According to PBE+D3(BJ), Bi incorporated on the Te sublattice (site 2 of 2) in In₄Te₂SeS in P3m1 (biaxial ε∥ = -3% on (0001), 12.5% Bi) has an a of 4.024 Å, a cell length c of 17.42 Å, an avg. dopant–NN distance (3 neighbors) of 2.925 Å and a relative variation of the volume per atom of 0.703 %.
According to r²SCAN, Rh₂Ru₅ in C2/m has an a of 8.883 Å, a unit-cell parameter b of 2.672 Å, a cell length c of 8.054 Å, a crystallographic density Dx of 12.42 g/cm³, a mean NN distance of 2.652 Å and a cell angle beta (conventional cell) of 95.84 degrees.
According to PBEsol, AgTePS in Cc has an a of 13.24 Å, a unit-cell parameter b of 4.358 Å, a cell length c of 12.59 Å and a cell angle beta (conventional cell) of 94.07 degrees.
According to PBEsol, N incorporated on the O sublattice (3-fold site) in Ti₂CaBaO₆ in Amm2 (1 out of 18) has an a of 7.823 Å, a unit-cell parameter b of 5.571 Å, a cell length c of 5.581 Å, an avg. dopant–NN distance (2 neighbors) of 1.914 Å and a relative variation of the volume per atom of 0.432 %.